Simulation summary

| formula | symmetry | system | method | remark | γ_eng at τ_peak [%] |
|---|---|---|---|---|---|
| Fe | Im-3m | in shear on (123) along [11-1], other stresses relaxed | RPBE | not checked against measurements; functionals differ widely for this metal | 19.2 |
| MoS2 | P63/mmc | 2H polytype, in shear on (10-10) along [-12-10], other stresses relaxed | r²SCAN+rVV10 | not checked against measurements; in r2SCAN+rVV10 an instability sets in before the peak | 21 |
| BAs | F-43m | fully relaxed (111)[1-10] shear deformation | DFT-PBEsol | not checked against measurements | 31.5 |
| CdS | P63mc | wurtzite structure, in shear on (0001) along [1-100], other stresses relaxed | DFT-r2SCAN | not checked against measurements | 28 |
| AlAs | F-43m | fully relaxed (001)[110] shear deformation | RPBE | not checked against measurements | 31.5 |
| SiC | P63mc | wurtzite-type, sheared along [2-1-10] on (0001) with the remaining stresses relaxed to zero | DFT-r2SCAN | not checked against measurements | 31.5 |
| BeO | P63mc | wurtzite-type, sheared along [-12-10] on (10-10) with the remaining stresses relaxed to zero | RPBE | not checked against measurements | 28 |
| ZrO2 | P21/c | baddeleyite structure, axes a < b < c, β = 99°, in shear on (011) along [100], other stresses relaxed | RPBE | not checked against measurements; the functionals may not fail in the same way | 9.3 |
| P | Cmce | A17 structure with a shortest and b longest, sheared along [101] on (010), other stresses relaxed | optB88-vdW | not checked against measurements | 14 |
| BeTe | F-43m | fully relaxed (111)[-1-12] shear deformation | DFT-r2SCAN | not checked against measurements | 29.8 |
| SnO2 | P42/mnm | rutile structure, shear on the (001) plane in the [010] direction, remaining stresses relaxed to zero | DFT-PBEsol | not checked against measurements | 33.2 |
| MoSi2 | P6222 | C40, [01-10](0001) shear, all other σ_ij = 0 | DFT-r2SCAN | not checked against measurements; treated as a metal, though r2SCAN gives it a small gap | 22.3 |